Calculated properties

hydroxylated (-111) surface of monoclinic ZrO2 with 4.5 bridging OH groups per nm², surface Zr atom (bonded to 6 O, and to O of the adsorbate; 1.7 Å below the adsorbate-free surface's top heavy atom) beside intact adsorbed EtOH, adsorption density 0.75 nm⁻²
functional: HSE06 ΔSCF on r2SCAN+rVV10 geometries
remark: its lab check passed, but had no case like this; its calibration, in a metal, may not carry over; a bond of the surface opens; less sure for a transition metal in a compound
Zr 3d5/2 binding energy (referenced to the vacuum level of the adsorbate-free surface, calibrated to one measured line): 186.18 eV

the gas-phase abstraction MoF6 + SiH3 → MoF5 + SiH3F
functional: ωB97X-D3(BJ)
ΔS of reaction at 1 bar and 298 K: 35.0 J/(mol K)
ΔZPE_rxn: 6.9 kJ/mol

HfV2H4 (I41/a), DFT-r2SCAN optimised crystal structure
functional: LAK
mean Fermi velocity vF: 3.09 ×10⁵ m/s

Si(111), with one H on each top Si atom, etch step (*Si)Si(OH)3 + H2O(g) + NH3(g) → *SiH + NH3(g) + Si(OH)4(g) (H2O breaking the last Si-Si back bond, with NH3 as the proton's relay; once the site has reacted with 2 H2O), 1.15 nm² cell
functional: HSE06-D3(BJ)//r2SCAN+rVV10
remark: r2SCAN+rVV10 missed its lab check on barriers; a higher saddle may lie on the way; may include the relief of strain in an etched pit
energy barrier for the back reaction from the adsorbed product complex: 1.71 eV

NbAl3 (I4/mmm), interstitial F, under 1 bar each of HF and H2, if no compound forms
functional: PBEsol on rescaled r2SCAN geometries
remark: not checked against measurements
log10 of the fluorine solubility (atoms per host atom) at 100 °C: -34.2
log10 of the fluorine solubility (atoms per host atom) at 400 °C: -20.9
log10 of the fluorine solubility (atoms per host atom) at 800 °C: -14.6

(100)-oriented anatase TiO2/GeO2 superlattice, 1 and 1 cation planes in turn, stress-free, space group P21/m, the ideal anatase cell's axes
functional: PBEsol on r2SCAN+rVV10 geometries
remark: not checked against measurements
mean Ge Born charge Z* parallel to a: 4.21 e
mean Born effective charge Z*bb of Ge: 4.26 e
average Born effective charge of Ge along the c axis: 4.65 e
mean Ti Born charge Z* parallel to a: 6.00 e
mean Born effective charge Z*bb of Ti: 6.37 e
average Born effective charge of Ti along the c axis: 4.70 e

zinc-blende BAs, As vacancy, ground-state configuration in each charge state
functional: r²SCAN
remark: the same atoms are lower as another defect; the spin is unsure; not checked against measurements
lowest of the three principal elastic dipole components, charge -1, Fermi level pinned to the VBM (positive = lattice dilation): -5.1 eV
intermediate principal value of the force dipole tensor (elastic dipole, positive for dilation of the crystal) in the -1 charge state, EF at the valence band top: -0.8 eV
elastic dipole tensor, max. principal value (q = -1, EF at VBM, > 0 for expansion): -0.8 eV

Nb(CH3NCH2) adspecies on the Si termination of NbSi2(10-12)
functional: optB88-vdW//rev-vdW-DF2
remark: the same calculation in rev-vdW-DF2 missed its lab check
formation energy referenced to solid Nb and gas-phase CH4, NH3 and H2: 1.25 eV

reaction CH3N(C)CH2C* + O* → CH3N(C)CHC* + OH* on the Ni(111) surface
functional: RPBE//rev-vdW-DF2
remark: not checked against measurements
reaction energy relative to isolated adsorbed species, without coadsorbate interactions: 0.25 eV

hydroxylated monoclinic HfO2(-111), with 2.3 terminal OH and 2.3 bridging OH per nm², band of the O-H stretch of weakly hydrogen-bonded OH bonded to two Hf (one mode per cell) at the reacting site after the step OH* + aniline → NHPh* + H2O, 1.3 nm² cell
functional: r2SCAN+rVV10
remark: such values missed their lab check in r2SCAN+rVV10; the product may have lower forms
harmonic normal-mode frequency: 3588 1/cm
harmonic frequency with H replaced by D: 2612 1/cm

amorphous SiO2 with 4.1 OH/nm², reaction O-Si(SiCl3)Cl2* + H2O → O-Si(SiCl3)Cl(OH)* + HCl (co-reactant's ligand exchange; following O-H* + Si2Cl6 → O-Si(SiCl3)Cl2* + HCl; the grafted Si is bonded to one O of the surface; SiCl3 = trichlorosilyl), 1.45 nm² simulation cell
functional: transition-state theory on ωB97M-V//r2SCAN+rVV10
remark: r2SCAN+rVV10 missed its lab check on barriers; a higher saddle may lie on the way; one patch of a glass that a learned potential made
log10 of the reaction rate per free site in s⁻¹ from the gas at 1 Torr and 100 °C: -1.6
log10 of the reaction rate per free site in s⁻¹ from the gas at 1 Torr and 200 °C: -1.1
log10 of the reaction rate per free site in s⁻¹ from the gas at 1 Torr and 300 °C: -0.7
log10 of the reaction rate per free site in s⁻¹ from the gas at 1 Torr and 400 °C: -0.5
log10[k(100 °C)/s⁻¹], starting from the adsorbed state: 3.3
log10[k(200 °C)/s⁻¹], starting from the adsorbed state: 4.9

the reaction SiFN(CH3)2* → SiN(CH3)2* + F* on Si-terminated TaSi2(10-12)
functional: harmonic transition-state theory on rev-vdW-DF2
remark: this method missed its lab check on barriers
decadic logarithm of the forward rate coefficient in s⁻¹ at 200 °C: 4.0
decadic logarithm of the forward rate coefficient in s⁻¹ at 300 °C: 5.7
decadic logarithm of the forward rate coefficient in s⁻¹ at 400 °C: 7.0
log10 of the backward rate constant in site⁻¹ s⁻¹ at 300 °C and unit coverages: 6.1